r2SCAN+rVV10 gives CaY₂Au₃ (P4/mmm, #123) a DOS within ~0.4 eV of EF of 0.550 states/eV per atom.
r2SCAN meta-GGA gives the (100) surface of La2Rh2Pd (Immm) (4.6 Å film) a mean NN distance of 2.656 Å, a distance between the top and bottom atomic planes of the slab of 3.164 Å and a shortest nearest-neighbor distance of 2.633 Å.
r2SCAN+D4 predicts that P incorporated on the N sublattice (PN) in NaBa₄B₃N₆ (Im3̄m, #229) (1 in 12) has a calculated max. energy gap near EF of 2.438 eV and a calculated HOMO-LUMO gap of 2.438 eV.
HISS+SOC predicts that CaRu₂C₂ (I4/mmm, #139) has a DOS within ~0.2 eV of EF of 0.208 states/eV per atom.